amorphous In-Ga-Zn oxide (In:Ga:Zn = 1:3:6), Ga atom (neighbours O at 1.87, 1.88 and 1.97 Å; nearest metal Ga at 2.63 Å; 1.12 Å from the defect) with the most spin in its sphere at an O vacancy (charge +1; the missing O was bonded to 2 Ga and 1 Zn; nearest metals Ga at 1.1 Å, Ga at 2.1 Å, Zn at 2.4 Å, Zn at 3.1 Å and Zn at 3.6 Å) | LAK on r2SCAN geometries (remark: a learned potential made the glass; this form is never the stable one in HSE06) | s-channel spin population in the atom's projector augmented-wave sphere: 0.050 electrons | p spin population ρp inside the atom's PAW sphere: 0.083 electrons | d-orbital spin population in the atom's PAW sphere: 0.019 electrons
amorphous In-Zn oxide (In:Zn = 5:1), In atom (neighbours O at 2.04, 2.10, 2.17, 2.25, 2.25 and 2.34 Å; nearest metal Zn at 2.98 Å; 3.95 Å from the defect) at an O vacancy holding two H (charge +1; as two H on metals; the missing O was bonded to 4 In and 1 Zn; nearest metals Zn at 1.9 Å, In at 2.4 Å, In at 2.6 Å, In at 2.8 Å and In at 2.8 Å) | DFT (r2SCAN) (remark: a learned potential made the glass; the structure isn't a minimum in HSE06; this form is never the stable one in HSE06) | s-channel spin population in the atom's projector augmented-wave sphere: -0.001 electrons | p spin population ρp inside the atom's PAW sphere: -0.001 electrons | d-orbital spin population in the atom's PAW sphere: 0.000 electrons
amorphous In-Ga-Zn oxide (In:Ga:Zn = 2:3:1), Zn atom (neighbours O at 1.88, 1.91, 2.09 and 2.18 Å; nearest metal Ga at 2.90 Å; 5.64 Å from the defect) at an O vacancy holding one H (charge 0; as H on metal; the missing O was bonded to 1 In and 2 Ga; nearest metals In at 2.0 Å, Zn at 2.2 Å, In at 3.1 Å, Ga at 3.2 Å and Ga at 3.2 Å) | DFT (r2SCAN) (remark: a learned potential made the glass; this form is never the stable one in HSE06) | s-channel spin population in the atom's projector augmented-wave sphere: 0.007 electrons | p spin population ρp inside the atom's PAW sphere: 0.019 electrons | d-orbital spin population in the atom's PAW sphere: 0.030 electrons
a-GaZnO (Ga:Zn = 2:1), O atom (neighbours Zn at 1.95 Å (which has 4 O), Zn at 2.03 Å (4 O), Zn at 2.04 Å (3 O), Zn at 2.19 Å (5 O); 2.46 Å from the defect) with the most spin in its sphere at interstitial H (charge 0; as H on metal; nearest metals Zn at 1.7 Å, Zn at 1.8 Å, Zn at 2.1 Å, Ga at 3.3 Å and Ga at 3.5 Å) | LAK on r2SCAN geometries (remark: a learned potential made the glass; this form is never the stable one in HSE06) | s-channel spin population in the atom's projector augmented-wave sphere: 0.005 electrons | p spin population ρp inside the atom's PAW sphere: 0.239 electrons
amorphous In-Ga oxide (In:Ga = 1:1), In atom (neighbours O at 2.05, 2.15, 2.17, 2.21 and 2.21 Å; nearest metal Ga at 2.96 Å; 4.2 Å from the defect) at an O vacancy (charge +1; the missing O was bonded to 2 In and 1 Ga; nearest metals In at 2.0 Å, In at 3.0 Å, Ga at 3.1 Å, Ga at 3.2 Å and Ga at 3.3 Å) | DFT (r2SCAN) (remark: a learned potential made the glass; this form is never the stable one in HSE06) | s-channel spin population in the atom's projector augmented-wave sphere: 0.002 electrons | p spin population ρp inside the atom's PAW sphere: 0.001 electrons | d-orbital spin population in the atom's PAW sphere: 0.000 electrons
amorphous Ga2O3, Ga atom (neighbours O at 1.82, 1.86, 1.86 and 1.87 Å; nearest metal Ga at 3.11 Å; 4.95 Å from the defect) at an O vacancy holding one H (charge 0; as H on metal; the missing O was bonded to 3 Ga; nearest metals Ga at 1.1 Å, Ga at 1.8 Å, Ga at 3.0 Å, Ga at 3.5 Å and Ga at 3.7 Å) | HSE06 on r2SCAN geometries (remark: a learned potential made the glass; this form is never the stable one in HSE06) | s-channel spin population in the atom's projector augmented-wave sphere: 0.001 electrons | p spin population ρp inside the atom's PAW sphere: 0.001 electrons | d-orbital spin population in the atom's PAW sphere: 0.000 electrons
amorphous InGaZnO4 (cooled at 3 K/ps), O atom (neighbours Ga at 1.81 Å (which has 4 O), Ga at 1.91 Å (6 O), In at 2.23 Å (6 O); H at 2.10 Å; 2.1 Å from the defect) at interstitial H (charge 0; as H on metal; nearest metals Zn at 1.7 Å, Ga at 2.2 Å, Ga at 2.7 Å, In at 2.9 Å and Zn at 3.2 Å) | LAK on r2SCAN geometries (remark: a learned potential made the glass; this form is never the stable one in HSE06) | s-channel spin population in the atom's projector augmented-wave sphere: 0.005 electrons | p spin population ρp inside the atom's PAW sphere: 0.119 electrons
In-Ga-Zn oxide (amorphous, 1:2:1 metal atomic ratio), Ga atom (neighbours O at 1.88, 1.89 and 1.91 Å; nearest metal Zn at 2.82 Å; 1.59 Å from the defect) with the most spin in its sphere at an O vacancy (charge +1; the missing O was bonded to 1 In and 2 Ga; nearest metals Ga at 1.6 Å, Ga at 2.8 Å, In at 2.8 Å, In at 2.9 Å and Zn at 3.2 Å) | HSE06 on r2SCAN geometries (remark: a learned potential made the glass; this form is never the stable one in HSE06) | s-channel spin population in the atom's projector augmented-wave sphere: 0.170 electrons | p spin population ρp inside the atom's PAW sphere: 0.129 electrons | d-orbital spin population in the atom's PAW sphere: 0.001 electrons
In-Ga-Zn oxide (amorphous, 1:4:1 metal atomic ratio), Ga atom (neighbours O at 1.90, 1.92, 1.94 and 2.07 Å; nearest metal Ga at 2.84 Å; 1.86 Å from the defect) with the most spin in its sphere at an O vacancy (charge +1; the missing O was bonded to 3 In and 1 Ga; nearest metals Ga at 1.9 Å, In at 2.3 Å, In at 2.6 Å, In at 2.6 Å and Ga at 3.2 Å) | HSE06 on r2SCAN geometries (remark: a learned potential made the glass; this form is never the stable one in HSE06) | s-channel spin population in the atom's projector augmented-wave sphere: 0.072 electrons | p spin population ρp inside the atom's PAW sphere: 0.059 electrons | d-orbital spin population in the atom's PAW sphere: 0.009 electrons
a-InZnO (In:Zn = 1:3), O atom (neighbours Zn at 1.97 Å (which has 4 O), Zn at 2.03 Å (4 O), In at 2.19 Å (5 O), In at 2.39 Å (6 O); H at 2.18 Å; 2.18 Å from the defect) at interstitial H (charge 0; as H on metal; nearest metals Zn at 1.7 Å, Zn at 1.9 Å, In at 2.1 Å, In at 2.7 Å and Zn at 3.1 Å) | DFT (r2SCAN) (remark: a learned potential made the glass; the structure isn't a minimum in HSE06; this form is never the stable one in HSE06) | s-channel spin population in the atom's projector augmented-wave sphere: 0.005 electrons | p spin population ρp inside the atom's PAW sphere: 0.121 electrons
a-InZnO (In:Zn = 2:1), In atom (neighbours O at 2.08, 2.08, 2.10 and 2.24 Å; nearest metal Zn at 3.18 Å; 1.9 Å from the defect) with the most spin in its sphere at an O vacancy (charge +1; the missing O was bonded to 3 In; nearest metals In at 1.9 Å, In at 2.1 Å, In at 2.2 Å, Zn at 3.5 Å and Zn at 3.6 Å) | LAK on r2SCAN geometries (remark: a learned potential made the glass; the structure isn't a minimum in HSE06; it may ionize in a larger cell; this form is never the stable one in HSE06) | s-channel spin population in the atom's projector augmented-wave sphere: 0.070 electrons | p spin population ρp inside the atom's PAW sphere: 0.057 electrons | d-orbital spin population in the atom's PAW sphere: 0.005 electrons
amorphous In-Ga-Zn oxide (In:Ga:Zn = 3:1:2), O atom (neighbours Zn at 1.99 Å (which has 4 O), In at 2.03 Å (4 O), In at 2.33 Å (4 O), In at 2.38 Å (6 O); 3.02 Å from the defect) at an O vacancy (charge +1; the missing O was bonded to 3 In; nearest metals In at 2.1 Å, In at 2.3 Å, In at 3.0 Å, Zn at 3.4 Å and Zn at 3.4 Å) | HSE06 on r2SCAN geometries (remark: a learned potential made the glass; it may ionize in a larger cell; this form is never the stable one in HSE06) | s-channel spin population in the atom's projector augmented-wave sphere: 0.011 electrons | p spin population ρp inside the atom's PAW sphere: 0.089 electrons